According to PBEsol at r2SCAN's lattice, antisite N on the O sublattice complexed with a vacant O site in sinoite (N2OSi2) (q = +1, point group Cs) (remark: the structure may be metastable in r2SCAN) has a mean distance from N to 2 Si neighbours (for the defect's N) of 1.620 Å.
At the PBEsol at r2SCAN's lattice level, a substitutional Sb atom complexed with N in an interstitial position in Si-I (q = +2, point group Cs) shows a mean distance from N to 2 Si neighbours (for the defect's N, 64-site cell, one k-point) of 1.730 Å.